r2SCAN+rVV10 predicts that Bi substituting for S in SnS2 (space group C2/m) (1 in 24) (remark: doubtful: it includes the strain energy of another functional's geometry) has an energy of substitution of 1.57 eV.

PBEsol gives Sb_Sn in C15b Laves phase MgCu4Sn (1/4 substitution) an energy of substitution of 0.34 eV.

r²SCAN gives Y2Pt10AlGa3 (space group Amm2) a mean bond length at the Ga site for 12-fold coordination of 2.716 Å.

HSE06 gives Ir2Ni8Zn (space group C2/m) (remark: doubtful: it includes the strain energy of another functional's geometry) a ΔHf of 0.11 eV atom⁻¹.

PBEsol predicts that cation-ordered rock salt Li3NbO4 has a ΔHf of -2.52 eV atom⁻¹.

PBEsol gives Sc5ZrIn4 (space group P4/mmm) an average volume per atom of 21.9 Å³/atom.

HSE06 predicts that Al_i^0 in LaMn2Al2C (space group P4/mmm) (24-atom simulation cell, with respect to the elemental phases) (remark: doubtful: it includes the strain energy of another functional's geometry) has an E_f of 4.73 eV.

r²SCAN gives Hf2ScNb5C8 (space group Cmmm) (dopants far apart) a shortest Sc–Sc distance of 5.542 Å.